First-principles data

[scalar-relativistic CCSD(T)] isolated neutral Cl–Pb atom pair, classical trajectories on the repulsive branch of the lowest potential curve found, at the stated c.m. energy (remark: not checked against measurements; less sure, as one determinant describes the pair poorly): cross section for momentum transfer at an energy of 3000 eV = 0.779 Å²
[r²SCAN + SOC + Boltzmann transport with a constant mean free path] ZrTi2Ni9 (R-3m), r2SCAN structure (remark: not checked against measurements): orbital contribution to the transverse MR ratio (3-axis avg., B·λ = 100 T·nm) = 1.1 %, orbital contribution to the transverse MR ratio (3-axis avg., B·λ = 1000 T·nm) = 42 %, longitudinal orbital MR (three-axis average, field × mean free path = 100 T nm) = 0.41 %, longitudinal orbital MR (three-axis average, field × mean free path = 1000 T nm) = 11 %
[DFT-PBEsol] a single Ir adatom on Mo(211) (remark: the same calculation in r2SCAN+rVV10 missed its lab check on barriers): hopping diffusion barrier E_hop along the lowest-barrier direction = 0.592 eV, E_a for hopping along the second-fastest diffusion direction = 1.777 eV, exchange diffusion barrier with a surface atom = 1.349 eV
[r²SCAN+rVV10] single Ti atom on unsupported 1H-phase WS2 monolayer with a W vacancy and three of the S atoms bonded to it also missing, cut from the upper face, adsorption from the upper side, 77 sheet atoms per supercell: E_HOMO vs. vacuum level on the side with the atom = -5.81 eV, E_LUMO − E_vac (atom side) = -5.37 eV
[transition-state theory on HSE06-D3(BJ)//r²SCAN+rVV10] Cl-covered Si(001)-2×1, strained by −1.5% in its plane, reaction C (second layer) + Si (top layer) → C (top layer) + Si (second layer) (direct exchange between the top two layers; the two bonded atoms swap places directly, with no adatom or vacancy to help), 2.29 nm² cell (remark: not checked against measurements): lg(k/s⁻¹) at 400 °C = -12.9, lg(k/s⁻¹) at 600 °C = -6.9, lg(k/s⁻¹) at 800 °C = -3.0, lg(k/s⁻¹) at 1000 °C = -0.4
[r²SCAN+rVV10] a free-standing (110) film of 6 cation layers cut from tetragonal (P42/nmc) HfO2, indexed on a 3.6 × 3.6 × 5.2 Å cell, with 2 × (O replaced by NH) on each face per 26 Å² cell (remark: not checked against measurements; it may have no barrier to the lower form; the bare film was held to its symmetry; only metastable): ΔE per O → NH substitution vs. the bare slab (NH3 in, H2O out, negative if favorable) = 0.975 eV
[r²SCAN+rVV10] shorted BaTiO3 FeCAP (P4mm phase, (001) orientation) with RuO2-terminated SrRuO3(001) on both sides, 21 cation planes thick, ending in BaO, cubic perovskite SrRuO3 strained to fit the film, abrupt single-domain model, planes counted from the interface that the polarization points away from (remark: not checked against measurements): g(E_F) for cation layer 1 = 0.025 per eV per cation, g(E_F) for cation layer 2 = 0.024 per eV per cation, g(E_F) for cation layer 3 = 0.00092 per eV per cation, g(E_F) for cation layer 4 = 0.00094 per eV per cation, g(E_F) for cation layer 5 = 1.8e-05 per eV per cation, g(E_F) for cation layer 6 = 4.7e-05 per eV per cation
[PBEsol on r²SCAN geometries] I2 stacking fault on (0001) in a random wurtzite Ga0.75Sc0.25N alloy, neglecting segregation (remark: the same calculation in r2SCAN missed its lab check): stacking fault energy = 180 mJ/m²
[HSE06 ΔSCF on r²SCAN+rVV10 geometries] bare InP(110), O atom (in ClMoO2; bonded to Mo, and to In of the surface; one of 2 alike) of the adsorbed product of the step MoO2Cl2 → MoO2Cl* + Cl*, coverage 0.68 per nm² (remark: its lab check passed, but had no case like this; the product may have lower forms; less sure, as electrons probably drifted into a level that the hole pulls down): O 1s XPS binding energy referred to the vacuum level of the surface before adsorption and calibrated to a single measured peak = 536.03 eV
[optB88-vdW on rev-vdW-DF2 geometries] pristine (110) facet of Ta, ordered monolayer of the phosphonic acid C12H27O3P (R-PO(OH)2 → RPO3H* + ½ H2, R = dodecyl), 3.72 molecules per square nanometre, with 2 in the computational cell (remark: not checked against measurements): average reaction energy per adsorbate (uncoated surface and gas as reference, negative = favourable) = -4.32 eV
[DFT (r2SCAN)] InGaZnO4 with an amorphous structure, In atom (bonded to 6 O; 3.63 Å from the defect) at interstitial H (charge +1; as a hydroxyl; nearest metals In at 2.6 Å, In at 2.7 Å, Ga at 3.0 Å, Ga at 3.0 Å and Zn at 3.4 Å) (remark: such values missed their lab check, which had only other elements; a learned potential made the glass): ¹¹⁵In quadrupolar coupling constant C_Q = -119 MHz, asymmetry parameter η of the electric field gradient tensor = 0.38
[a collision-limit estimate on r²SCAN-D4//PBE0-D3(BJ)] gas-phase reaction Bi(SMe)3 → Bi(SMe)2 + SMe (remark: not checked against measurements): upper-bound log10 k(p→∞) at 200 °C, with k in s⁻¹ = -3.8, upper-bound log10 k(p→∞) at 300 °C, with k in s⁻¹ = 0.2, upper-bound log10 k(p→∞) at 400 °C, with k in s⁻¹ = 3.0
[r²SCAN+rVV10] OH-terminated α-quartz SiO2(0001) (geminal silanols, 9.7 OH/nm²), etch step (*O)2SiF2 + HBr(g) → (*O)SiBrF2 + *OH (HBr breaking the Si-O back bond), 1.44 nm² supercell (remark: not checked against measurements): reactant adsorption energy (negative if bound) = -0.53 eV, energy change on forming the product from the separated reactants = 0.66 eV, ΔE_r for the best of the sites examined (separated reactants to product) = 0.27 eV
[ωB97X-D3(BJ)] gaseous BCl(OEt), name: chloro(ethoxo)boron: interatomic distance d(B-Cl) = 1.752 Å, interatomic distance d(B-O) = 1.327 Å, Cl–B–O angle = 123 deg
[ωB97M-V/SMD//B3LYP-D4 with no outer waters] aqueous C2H6O2, singlet, protonated at alcohol O ×2; ligand, in any protonation state: ethylene glycol: HOMO energy level (E_HOMO) = -10.149 eV, LUMO level (possibly a diffuse orbital) = 1.141 eV, implicit solvation energy = -40.4 kJ mol⁻¹, magnitude of the dipole moment = 3.26 D
[hybrid DFT (HSE06)] SiO2 on pseudomorphic Si0.5Ge0.5(001) with the in-plane lattice constant of Si, Si dangling bond (backed by two Si and one Ge, a centre of the Pb family) near the interface, 0.9 Å into the Si0.5Ge0.5 from interface 1, total charge +1, reaction: Si-H + H on an anion → bare Si + H2 (remark: one path at one site in one model; this method missed its lab check): transition state energy (E_TS) with respect to the isolated neutral DB, gaseous H2 and a hole at the Si0.5Ge0.5 valence band edge = 0.63 eV, E_FS relative to isolated DB⁰ + H2(g) + h⁺ at the Si0.5Ge0.5 VBM = 0.43 eV